Task: estimate the DFT-r2SCAN result for tetragonal Ce1 Mg1 O8 Pa2 [I-4m2].
Answer: average volume per atom 12.6 A^3/atom

Task: estimate the DFT-r2SCAN result for orthorhombic Al1 Mg1 Sr1 [Pnma].
Answer: average volume per atom 28.9 A^3/atom

Q: What does r2SCAN+rVV10 give for triclinic C38H22Br2N2O6Zn [P-1]?
A: The average volume per atom is 10.5 A^3/atom.

Q: What does DFT-r2SCAN give for tetragonal Ag1 Al1 S4 Sn1 [I-4]?
A: The average volume per atom is 24.2 A^3/atom.

Q: What does DFT-r2SCAN give for tetragonal Cu2 Pd1 Zr2 [P4/mbm]?
A: The average volume per atom is 16.7 A^3/atom.

Task: estimate the DFT-r2SCAN result for tetragonal Mg1 Ni5 P1 [P4/mmm].
Answer: average volume per atom 11.6 A^3/atom

Q: What does r2SCAN+rVV10 give for monoclinic Ag1 Au2 Br3 Cs6 [C2/m]?
A: The average volume per atom is 47.4 A^3/atom.

Task: estimate the DFT-r2SCAN result for LiTlHfF6 [P-31c].
Answer: average volume per atom 16.9 A^3/atom